compound; symmetry; case; functional; remark; result
defect complex of an oxygen vacancy and an added fluorine atom near the a-HfO₂/a-SiO₂ heterointerface (model 2); -; depth in a-HfO₂ = 0.3 Å, relative to interface 1; DFT-r2SCAN; "one site in one model; not checked against measurements"; binding energy (positive if bound) relative to interstitial F 5.5 Å into the amorphous SiO₂, Fermi level at the CBM of amorphous HfO₂ -0.43 eV
amorphous Ga-Zn-O with Ga:Zn = 5:1; -; "Zn atom (neighbours O at 1.95, 1.95 and 1.97 Å; H at 1.61 Å; nearest metal Ga at 2.89 Å; 1.61 Å from the defect) at interstitial H (charge -1; as H on metal; nearest metals Zn at 1.6 Å, Ga at 1.7 Å, Ga at 3.0 Å, Ga at 3.1 Å and Ga at 3.6 Å)"; DFT-r2SCAN; "not checked against measurements; a learned potential made the glass; usually not the lowest form at this charge; without the cell's charged background, about 0.2 eV higher per unit of positive charge; with the core hole its sign may differ"; "initial-state zinc 1s core-electron binding energy minus its mean value in the film without defects 0.15 eV; Zn 1s binding energy shift in the initial-state approximation, relative to the same atom without the defect 0.32 eV"
SiC; F4̄3m, No. 216; Ga on Si's site at the Si core of the Lomer edge dislocation, Burgers vector 1/2⟨110⟩, line along ⟨110⟩, glide plane (001), core structure: 5/7 ring, one defect per 12.3 Å of line; DFT-r2SCAN; "this method missed its lab check in Si; the crystal between the cell's cores is strongly sheared"; "binding energy to the dislocation (positive = attractive) at a Fermi level 0.34 eV above the VBM 0.75 eV; binding energy to the dislocation (positive = attractive) at a Fermi level 1.66 eV above the VBM 0.74 eV"
amorphous multicomponent oxide with In, Ga and Zn cations in a mole ratio of 1:4:1; -; "Ga atom (bonded to 4 O; 3.01 Å from the defect) at an O vacancy (charge +2; the missing O was bonded to 1 In and 2 Ga; nearest metals Ga at 2.6 Å, In at 2.6 Å, Ga at 2.8 Å, Ga at 3.0 Å and Ga at 3.2 Å)"; DFT-r2SCAN; "such values missed their lab check; a learned potential made the glass"; "nuclear quadrupole coupling constant C_Q of ⁷¹Ga 25.2 MHz; asymmetry parameter of the nuclear quadrupole interaction 0.57"
the reaction Ta(NH2)(Cp)* → Ta(NH2)* + (Cp)* on N-terminated ε-TaN(10-11); -; -; rev-vdW-DF2; "the saddle has no imaginary mode on a rigid slab; the surface itself rearranges"; "Ta-C bond length in the transition state (breaking bond) 3.13 Å; total net Bader charge of the adsorbed species in the TS geometry 0.12 e; ΔZPE‡ (forward) -0.01 eV"
amorphous In-Zn oxide (In:Zn = 1:5); -; "Zn atom (bonded to 4 O; 3.89 Å from the defect) at an O vacancy with one H 2.2 Å away (charge -1; as H on metal; the missing O was bonded to 4 Zn; the metals nearest to the vacant site are Zn at 1.6 Å, Zn at 1.6 Å, Zn at 1.9 Å, Zn at 2.3 Å and Zn at 3.4 Å)"; DFT-r2SCAN; "not checked against measurements; a learned potential made the glass; it may ionize in a larger cell; metals trap two of the electrons, and in HSE06 such forms are almost never as stable as charge +1; without the cell's charged background, about 0.2 eV higher per unit of positive charge; with the core hole its sign may differ"; "initial-state zinc 1s core-electron binding energy minus its mean value in the film without defects -0.07 eV; Zn 1s binding energy shift in the initial-state approximation, relative to the same atom without the defect 0.02 eV"
rutile SnO₂; P4₂/mnm, No. 136; (Ta_Sn–V_Sn) defect complex, charge -2, spin 1/2, about C1 symmetry, nucleus: Sn with 6 O at 1.93 to 2.12 Å, 2.1 Å from the atom with the most spin; DFT-HSE06; the isotropic part lacks core polarization; "principal ¹¹⁹Sn hyperfine coupling constant of smallest magnitude 146 MHz; ¹¹⁹Sn hyperfine A-tensor eigenvalue with the second-largest absolute value 147 MHz; largest-magnitude ¹¹⁹Sn A-tensor principal component 165 MHz"
α-cristobalite SiO2(101) with 4.9 single silanols per nm²; -; "reaction O-V(NMe2)3* → O-VH(NMe2)2* + MeN=CH2 (β-hydride elimination; following O-H* + V(NMe2)4 → O-V(NMe2)3* + HNMe2; the grafted V is bonded to one O of the surface), 1.63 nm² cell"; HSE06-D3(BJ)//r²SCAN+rVV10; "not checked against measurements; the reference surface isn't in its lowest form"; energy required to desorb the gaseous product 0.78 eV
baddeleyite-type HfO₂; -; Rh_Hf, charge +2, spin 3/2, about C1 symmetry, nucleus: O with 1 Rh at 1.85 Å and 2 Hf at 2.25 to 2.45 Å, 1.85 Å from the atom with the most spin; DFT-HSE06; a lower, rearranged state exists; "Fermi contact hyperfine coupling a_iso of ¹⁷O -14.7 MHz; axial component of the ¹⁷O hyperfine tensor, (A∥ − A_iso)/2 13.2 MHz; ¹⁷O nuclear quadrupole coupling e²Qq/h -3.53 MHz; nuclear quadrupole coupling asymmetry η 0.27; net spin within the atom's Voronoi cell 0.478 electrons; atomic s spin population ρ_s (PAW sphere) 0.009 electrons"
Mo(cyclo[CCHCHCHCHCH])(C₆H₆)* dissociation on Si-terminated Mo₅Si₃(110) (forming Mo(C₆H₆)* + cyclo[CCHCHCHCHCH]*); -; -; harmonic transition-state theory on r²SCAN+rVV10//rev-vdW-DF2; the same calculation in rev-vdW-DF2 missed its lab check on barriers; "base-10 logarithm of the forward reaction rate constant in s⁻¹ at 200 °C 4.6; base-10 logarithm of the forward reaction rate constant in s⁻¹ at 300 °C 6.0; base-10 logarithm of the forward reaction rate constant in s⁻¹ at 400 °C 7.0; log10 of the site-normalized backward rate constant in s⁻¹ at unit coverages, 300 °C 0.0"
amorphous HfO₂ film on amorphous InGaZnO₄; -; "O atom (bonded to 1 Ga at 1.91 Å, 2 Zn at 2.02 to 2.16 Å and 1 Sn at 2.15 Å; bonded to the added Sn; 1.7 Å into the amorphous InGaZnO4 from the interface) at Sn on Ga's site (charge +1; 3.3 Å into the amorphous InGaZnO4 from the interface) in a stack"; PBEsol ΔSCF on HSE06 geometries; "atoms' shifts narrowly missed their lab check; one small model of the interface; includes a wider rearrangement of the stack"; "core-level shift (CLS) of O 1s from its mean binding energy inside the pristine (defect-free) amorphous InGaZnO₄ 0.33 eV; O 1s core-level shift in the initial-state approximation, relative to the average for atoms inside the amorphous InGaZnO₄ in the absence of the defect 0.37 eV; final-state contribution to the O 1s core-level shift relative to the mean line inside defect-free amorphous InGaZnO₄ -0.04 eV"
ligand redistribution MoO₂F₂(g) + SiH(CH₃)₃(g) → MoH(O)₂F(g) + SiF(CH₃)₃(g); -; -; r²SCAN-D4//ωB97X-D3(BJ); not checked against measurements; enthalpy of activation at 298 K (singlet pathway, from separated reactants) 41.0 kJ mol⁻¹